Cu diffusion along the coincidence interface of Ru(0001) with O-terminated α-quartz SiO2(0001), 13:4 heterointerface supercell, azimuthal angle 13.9°, misfit strain of -0.9% and -0.9% accommodated in SiO₂; r2SCAN (remark: this method missed its lab check; an idealized interface); ΔE_sub of Cu relative to the most stable Cu state there: 0.00 eV; relative energy of the substitutional Cu–vacancy pair on Ru sites, referenced to the most stable Cu state there: 0.35 eV; relative energy of the Cu interstitial or interstitialcy, referenced to the most stable Cu state there: 0.19 eV
ZnEt2 adsorbed on hydroxylated α-Al2O3(1-102), with 4.1 terminal OH and 4.1 bridging OH per nm², coverage 0.82 per nm², intact; r2SCAN+rVV10; surface deformation energy: 1.38 eV; adsorbate contribution to the deformation energy: 1.83 eV; interaction energy of the strained adsorbate and surface in the distortion/interaction analysis: -4.67 eV; dispersion component of the adsorption energy from the nonlocal correlation functional: -0.56 eV
amorphous In-Ga-O with In:Ga = 1:2, O atom (bonded to 2 In and 2 Ga at 1.91 to 2.58 Å), melt-quench model no. 4, without defects; r2SCAN (remark: such values missed their lab check; a learned potential made the glass); ¹⁷O C_Q: 3.10 MHz; EFG asymmetry parameter η: 0.05
iridium (Fm-3m), randomly distributed substitutional Pt on Ir sites, defect-to-lattice-site ratio 5.8:100, frozen ions, orientationally averaged; r2SCAN + Kubo-Greenwood on PBEsol geometries (remark: spin-orbit coupling, which is left out, would probably raise it); electrical resistivity in the T → 0 limit: 3.5 μΩ cm; residual electrical resistivity normalized by defect concentration: 0.61 μΩ cm per % of sites
gaseous Pt(CO)2(NMe3), name: dicarbonyl(trimethylamine)platinum; ωB97M-V without VV10//ωB97X-D3(BJ); μ: 5.39 D
cobalt (P6₃/mmc), crystal surface cut parallel to the (0 1 -1 10) plane, off-cut from (0001), not reconstructed; RPBE on rescaled PBEsol geometries (remark: not checked against measurements); work function φ: 4.5 eV
reaction MoCp2Cl2* → Mo(cyclo[CCHCHCHCH])CpCl2* + H* on Mo(110) precovered with 14.3 Al per nm², lateral cell area: 1.75 nm²; optB88-vdW//rev-vdW-DF2 (remark: the same calculation in rev-vdW-DF2 missed its lab check on clean surfaces' barriers; it binds differently on the clean surface); ΔΔE_TS (covered − clean, each vs. gas phase): 1.26 eV
ZnInGaO4 (R3m), Sc on In's site; DD-RSH-CAM (remark: a further charge may be stable); only stable charge state: 0.00 e
the gas-phase ligand exchange Sb(N(CH3)2)3 + SiH2Cl2 → Sb(N(CH3)2)2Cl + SiH2ClN(CH3)2; ωB97X-D3(BJ); bond length r(Sb–N) (reactant 1, reacting bond): 2.01 Å; Sb–N Mayer bond order in the first reactant (reacting bond): 0.89; q(Sb) (Hirshfeld, reactant 1): 0.45 e; length of the reacting Si–Cl bond in the second reactant: 2.04 Å; MBO(Si–Cl) for the reacting bond in the second reactant: 1.18; charge on the silicon centre in the second reactant by Hirshfeld partitioning: 0.35 e
the reaction CH3OH* → CH2OH* + H* on Rh(211) precovered with 1.7 (Cp) per nm², 1.78 nm² cell; optB88-vdW//rev-vdW-DF2 (remark: the same calculation in rev-vdW-DF2 missed its lab check on clean surfaces' barriers; the search may have missed a lower arrangement of the layer; any barrier to entering the layer is left out); apparent activation barrier, referenced to the gas-phase reactant: -0.13 eV
free-standing (001) slab of polar orthorhombic (Pca21) ZrO₂ with 3 cation layers, uncapped clean surfaces, c-axis polar; r2SCAN+rVV10 (remark: not checked against measurements); E(parent bulk) − E(monoclinic P21/c bulk): 34.8 meV per cation
dissociation step O₂(a) → 2 O(a) over Ru(0001) with an adlayer of 9.8 CO per nm², lateral cell area: 1.02 nm²; r2SCAN+rVV10//rev-vdW-DF2 (remark: the same calculation in rev-vdW-DF2 missed its lab check on clean surfaces' barriers; any barrier to entering the layer is left out); apparent activation barrier, referenced to the gas-phase reactant: -1.68 eV
thermal Cu ALD on Cu(111) with Cu(hfac)2 as the precursor and Al(CH₃)₃ as the co-reactant, doses: 10 Pa for 2 s then 100 Pa for 10 s, with 5 s purges, hfac: hexafluoroacetylacetonate; a mean-field microkinetic model on r2SCAN+rVV10//rev-vdW-DF2 (worse than guessing on published processes) (remark: this model missed its lab check; the precursor already loosens a ligand as it lands; the model has no sink for the precursor's carbon, so any that stays limits growth; the cycles deposit an excess of the co-reactant's metal, with solid C favoured; the co-reactant alone keeps depositing its own metal; not yet steady); net growth per cycle (GPC) of Cu at 400 °C: 0.090 atoms/nm²
Co in place of one N atom in the top plane of the TiN(100) surface, Co relaxes off the site; r2SCAN+rVV10 on rescaled rev-vdW-DF2 geometries (remark: the same calculation in rev-vdW-DF2 missed its lab check on pure metals; a lower state may have been missed; reference state: a lower magnetic state may have been missed); segregation energy E_seg with respect to the same type of site at a depth of 4.3 Å (negative if this site is favoured): -1.64 eV
w-Zn₀.₆₇Mg₀.₃₃O with 4.17% Hf and 4.17% compensating vacancies on the cation sublattice, zero stress, one Zn₂₈Mg₁₆Hf₂O₄₈ SQS supercell, best unconstrained minimum-energy path found for switching 48 f.u.; HSE06 on r2SCAN+rVV10 geometries (remark: not checked against measurements); activation barrier for ferroelectric switching: 22.7 meV per formula unit
La_Ti substitution in the TiN(001)/amorphous HfO₂/TiN(001) sandwich, d = 0.7 Å from the electrode's outermost plane, interface 1, 5 N + 1 O coordination, 8.6×10¹³ cm^-2; LAK (remark: one site in one model); Bader charge of the La atom: 1.93 e
hydroxylated (-111) surface of monoclinic HfO₂ with 2.3 terminal OH/nm² and 2.3 bridging OH/nm², band of the bend of OH bonded to two Hf (mixed with the motion of the slab's own bonds; the 5th highest in wavenumber of 5 such; one mode per cell) at the reacting site before the step O-H* + RuCp2 → O-Ru(C5H5)* + CpH, A_cell = 1.3 nm²; PBEsol (remark: not checked against measurements); IR intensity per cell from the dynamic dipole normal to the surface: 32 km/mol
vanadium disilicide (P6₂22), diffusion of interstitial He; r2SCAN+rVV10 on rescaled r2SCAN geometries (remark: not checked against measurements; reaching this path from the most stable site may cost more); classical migration barrier in the [001] direction (no zero-point correction): 0.12 eV; ZPE-corrected migration barrier in the [001] direction (ZPE from r2SCAN): 0.09 eV
a-In–Ga–Zn–O with cation ratio In:Ga:Zn = 2:1:3, O atom (bonded to 2 In and 2 Zn at 1.92 to 2.28 Å), melt-quench model no. 3, without defects; r2SCAN (remark: such values missed their lab check; a learned potential made the glass); ¹⁷O C_Q: 1.69 MHz; EFG asymmetry parameter η: 0.63
fluorinated m-HfO₂(-111) with 18.3 F/nm², reaction Hf(CH3CN)* + CH3CN(g) → Hf(CH3CN)2* at a top Hf atom (originally bonded to 6 F; already out on the surface, 6.3 Å from its lattice site), with surface reconstruction, 1.31 nm² surface cell; ωB97M-V//r2SCAN+rVV10 (remark: not checked against measurements; the surface has many rebuilt forms, and lower ones may exist; the surface is metastable, as it has a lower form); reaction energy of the ligand uptake step: -1.63 eV
reaction AlI3* → AlI2* + I* on Al-terminated θ-CuAl2(001) precovered with 1.1 iPr-amd per nm², 1.83 nm² cell, iPr-amd: N,N'-diisopropylacetamidinate; rev-vdW-DF2 (remark: this method missed its lab check on clean surfaces' barriers; the surface itself rearranges; the layer rearranges into a higher form than its reference, and a lower one may exist; the clean surface's value is doubtful; the clean surface's cell may differ in width); ΔΔE_TS (covered − clean, each vs. gas phase): -0.09 eV
AlSb (F-43m), Au on Al's site; r2SCAN+rVV10 with HSE06 band edges; no-phonon line energy for hole trapping by the defect in charge state -2: 1.00 eV; lattice reorganization energy λ (h⁺ capture, initial q = -2): 0.10 eV; mean phonon energy ħω for hole capture at q = -2: 30 meV; lower bound on the Huang–Rhys factor S for hole capture in charge state -2: 3.4; classical activation barrier to radiationless hole capture at a centre of charge -2: 1.99 eV; full width at half maximum of the emission band at 300 K for hole capture at charge -2: 0.18 eV
reactant complex (RC) for the ligand-exchange reaction IrCl₃ + SiH(CH₃)₃ → IrHCl₂ + SiCl(CH₃)₃ in the gas phase, 2S+1 = 3; ωB97M-V//ωB97X-D3(BJ) (remark: not checked against measurements; strong spin-orbit coupling is left out); enthalpy relative to the separated reactants at 298 K: -126.6 kJ/mol
Ga impurity at the coincidence interface of (110)-oriented Mo and (0001)-oriented Ru, area per solute 1.05 nm², surface cell ratio 15:16, relative rotation 24.7°, residual Ru strain 3% / 0.9%; RPBE (remark: not checked against measurements; an idealized interface, with no sites tried inside the Ru); energy change on moving the solute from a substitutional site in bulk Mo to the most stable segregation site: -0.43 eV